Simulation summary

TPSS gives NiAsO4 in I41md a total magnetic moment per atom of 0.17 μ_B/atom.